Computed values

r2SCAN+rVV10 run on ordered Ba0.8Sr0.2Te (space group I4/mmm, no. 139) finished: number of electrons in occupied 5p states per Ba atom = 6.0, occupied Ba 5p band centre relative to the VBM = -12.52 eV, number of electrons in occupied 5s states per Te atom = 1.9, occupied Te 5s band centre relative to the VBM = -9.36 eV, number of electrons in occupied 5p states per Te atom = 5.4, occupied Te 5p band centre relative to the VBM = -1.02 eV
r2SCAN run on Cr(SH)S (space group Pnma, no. 62) finished: number of electrons in occupied 3d states per Cr atom = 4.7, occupied Cr 3d band centre relative to the VBM = -2.27 eV, number of electrons in occupied 1s states per H atom = 0.5, occupied H 1s band centre relative to the VBM = -5.95 eV, number of electrons in occupied 3p states per S atom = 4.6, occupied S 3p band centre relative to the VBM = -3.35 eV
r2SCAN run on Y2Rh3AuGe4 (space group P-4m2, no. 115) finished: number of electrons in occupied 4d states per Y atom = 2.0, occupied Y 4d band center relative to the Fermi level = -2.54 eV, number of electrons in occupied 4d states per Rh atom = 8.4, occupied Rh 4d band center relative to the Fermi level = -2.83 eV, number of electrons in occupied 5d states per Au atom = 9.5, occupied Au 5d band center relative to the Fermi level = -5.59 eV
r2SCAN run on ZrAgSn (space group Pnma) finished: number of electrons in occupied 5p states per Sn atom = 3.2, occupied Sn 5p band center relative to the Fermi level = -3.23 eV
r2SCAN run on La4Pd (space group I4/m, no. 87) finished: number of electrons in occupied 5d states per La atom = 2.2, occupied La 5d band center relative to the Fermi level = -1.18 eV, number of electrons in occupied 4f states per La atom = 0.1, occupied La 4f band center relative to the Fermi level = -1.10 eV, number of electrons in occupied 4d states per Pd atom = 9.2, occupied Pd 4d band center relative to the Fermi level = -3.29 eV
r2SCAN+U run on Ag4MgMo2Te8O24 (space group P1) finished: number of electrons in occupied 4d states per Ag atom = 9.9, occupied Ag 4d band centre relative to the VBM = -2.08 eV, number of electrons in occupied 4d states per Mo atom = 3.5, occupied Mo 4d band centre relative to the VBM = -4.57 eV, number of electrons in occupied 5s states per Te atom = 1.4, occupied Te 5s band centre relative to the VBM = -8.98 eV
r2SCAN run on IrPtB (space group P21/m) finished: number of electrons in occupied 5d states per Ir atom = 7.8, occupied Ir 5d band center relative to the Fermi level = -3.70 eV, number of electrons in occupied 5d states per Pt atom = 8.8, occupied Pt 5d band center relative to the Fermi level = -4.25 eV, number of electrons in occupied 2p states per B atom = 2.4, occupied B 2p band center relative to the Fermi level = -5.68 eV
r2SCAN+rVV10 run on C17H21NO (space group P-1, no. 2) finished: number of electrons in occupied 2p states per C atom = 2.8, occupied C 2p band centre relative to the VBM = -5.08 eV, number of electrons in occupied 1s states per H atom = 0.7, occupied H 1s band centre relative to the VBM = -5.51 eV, number of electrons in occupied 2p states per O atom = 4.7, occupied O 2p band centre relative to the VBM = -3.49 eV
r2SCAN run on MnCo2Zn (space group Imm2) finished: number of electrons in occupied 3d states per Mn atom = 5.8, occupied Mn 3d band center relative to the Fermi level = -2.47 eV, number of electrons in occupied 3d states per Co atom = 7.8, occupied Co 3d band center relative to the Fermi level = -2.54 eV, number of electrons in occupied 3d states per Zn atom = 9.9, occupied Zn 3d band center relative to the Fermi level = -7.45 eV
r2SCAN run on Ta6CrRu3 (space group P21/m, no. 11) finished: number of electrons in occupied 5d states per Ta atom = 3.9, occupied Ta 5d band center relative to the Fermi level = -2.76 eV, number of electrons in occupied 3d states per Cr atom = 5.2, occupied Cr 3d band center relative to the Fermi level = -1.67 eV, number of electrons in occupied 4d states per Ru atom = 7.3, occupied Ru 4d band center relative to the Fermi level = -3.37 eV
r2SCAN run on ScW2Tc3 (space group P4/mmm, no. 123) finished: number of electrons in occupied 3d states per Sc atom = 1.9, occupied Sc 3d band center relative to the Fermi level = -1.94 eV, number of electrons in occupied 5d states per W atom = 4.8, occupied W 5d band center relative to the Fermi level = -3.58 eV, number of electrons in occupied 4d states per Tc atom = 6.2, occupied Tc 4d band center relative to the Fermi level = -2.81 eV
r2SCAN run on NbWB2 (space group Amm2, no. 38) finished: number of electrons in occupied 4d states per Nb atom = 4.2, occupied Nb 4d band center relative to the Fermi level = -3.81 eV, number of electrons in occupied 5d states per W atom = 4.9, occupied W 5d band center relative to the Fermi level = -3.84 eV, number of electrons in occupied 2p states per B atom = 2.5, occupied B 2p band center relative to the Fermi level = -5.35 eV